Computed values

Within DFT-r2SCAN, Ga on Si's site at the Si core of the Lomer edge dislocation in SiC (F-43m, No. 216) (Burgers vector 1/2⟨110⟩, line along ⟨110⟩, glide plane (001), core structure: 5/7 ring, one defect per 12.3 Å of line) (remark: not checked against measurements; the crystal between the cell's cores is strongly sheared) is found to have a charge transition level ε(0/-1) in the bulk, relative to the VBM of 0.17 eV. Within HSE06 on r2SCAN geometries, Zn on Si's site at the 30° Shockley partial in Si (Fd-3m) (Burgers vector 1/6⟨112⟩, line along ⟨110⟩, glide plane (111), core structure: glide set, with its core atoms paired along the line, one defect per 15.4 Å of line) (remark: not checked against measurements) is found to have a charge transition level ε(-1/-2) in the bulk, relative to the VBM of 0.65 eV. Within DFT-r2SCAN, Sn on Ga's site at the Ga core of the perfect 60° dislocation in GaAs (F-43m) (Burgers vector 1/2⟨110⟩, line along ⟨110⟩, glide plane (111), core structure: glide set, with a 5/7 ring and a single period, one defect per 16.0 Å of line) (remark: not checked against measurements; includes the potential of a charged line, which depends on the cell) is found to have a (+1/0) transition level above the bulk valence band maximum for the defect at the dislocation core of 0.28 eV and a (0/-1) transition level above the bulk valence band maximum for the defect at the dislocation core of 0.40 eV.